{"compound": "FeCo₂Ni", "space_group": "C2/m", "method": "LDA", "remark": "doubtful: it includes the strain energy of another functional's geometry", "ΔE_f [eV per atom]": 0.1}
{"compound": "alpha-FeSi₂", "method": "PET-OMat-S (machine-learned potential)", "ΔE_f [eV per atom]": -0.4, "experiment": "formation enthalpy = -77.8 kJ/mol (tetragonal)"}
{"compound": "LiB₄Ge", "space_group": "Pmmm", "method": "PBE", "ΔE_f [eV per atom]": 0.2}
{"compound": "WTiO₄", "space_group": "Cmmm", "method": "LDA", "ΔE_f [eV per atom]": -2.9}
{"compound": "Fe₃IrPtNi", "space_group": "P4mm", "method": "SevenNet-l3i5 (machine-learned potential)", "remark": "not the ground state", "ΔE_f [eV per atom]": -0.1}
{"compound": "ZrMoMn", "space_group": "Amm2", "method": "PBE", "ΔE_f [eV per atom]": -0.1}
{"compound": "Na4Cl3Br", "space_group": "I4/mmm", "method": "MACE-MPA-0+D3(BJ) (machine-learned potential)", "ΔE_f [eV per atom]": -2.0}
{"compound": "LiNiAl2", "space_group": "Fm-3m", "method": "SCAN", "ΔE_f [eV per atom]": -0.5}
{"compound": "Nb₃GeO₈", "space_group": "P4/mmm", "method": "r²SCAN", "ΔE_f [eV per atom]": -2.3}
{"compound": "Ga₅AlN₆", "space_group": "Cm", "method": "RPBE", "ΔE_f [eV per atom]": -0.6}
{"compound": "AgCuRu₂", "space_group": "Pmmm", "method": "r²SCAN", "ΔE_f [eV per atom]": 0.5}
{"compound": "TaSi₃C₄", "space_group": "Cm", "method": "PBEsol", "ΔE_f [eV per atom]": 0.4}
{"compound": "ordered NbMoS₂.₅Se₁.₅", "system": "free-standing 2D crystal", "method": "PET-MAD-S 1.6 (machine-learned potential)", "ΔE_f [eV per atom]": -1.0}
{"compound": "TiSi₃O₈", "space_group": "I-42d", "system": "I212121 order", "method": "RPBE", "remark": "doubtful: it includes the strain energy of another functional's geometry", "ΔE_f [eV per atom]": -2.6}
{"compound": "Al₂Ge₂O₅", "space_group": "P-3m1", "method": "rVV10", "ΔE_f [eV per atom]": -1.9}
{"compound": "ordered LiIn₀.₅Al₀.₅Se₂", "space_group": "I-4", "method": "PBEsol", "ΔE_f [eV per atom]": -1.0}
{"compound": "TiSn2S3Se3", "space_group": "P3m1", "method": "r2SCAN+rVV10", "remark": "doubtful: it includes the strain energy of another functional's geometry", "ΔE_f [eV per atom]": -0.8}
{"compound": "CdC₂Se₂", "space_group": "Pc", "method": "RPBE", "remark": "doubtful: it includes the strain energy of another functional's geometry", "ΔE_f [eV per atom]": 1.0}
{"compound": "hexagonal CaH₂", "method": "PBE", "ΔE_f [eV per atom]": -0.5, "experiment": "CaH2 (Pnma): formation enthalpy = -186.2 kJ/mol (298 K)"}
{"compound": "W₃ZrGeSi₇", "space_group": "I4mm", "method": "PBEsol", "ΔE_f [eV per atom]": -0.4}
{"compound": "Fe₂Pt₃Co₃", "space_group": "P4mm", "method": "SevenNet-l3i5 (machine-learned potential)", "ΔE_f [eV per atom]": -0.1}
{"compound": "ordered CsPbCl₁.₅Br₁.₅", "space_group": "Cm", "method": "PBE", "remark": "doubtful: it includes the strain energy of another functional's geometry", "ΔE_f [eV per atom]": -1.4}
{"compound": "Cu₂AuCl₃", "space_group": "P-3m1", "method": "r²SCAN", "ΔE_f [eV per atom]": -0.3}
{"compound": "PtPdF8", "space_group": "C2", "method": "PBE", "ΔE_f [eV per atom]": -1.2}